Simulation summary

[r2SCAN+rVV10] V3AlBi (space group R3m), NSP calculation: volume per atom = 18 Å^3/atom
[r²SCAN] LiCd2AuS4 (space group Cmmm): volume per atom = 20 Å^3/atom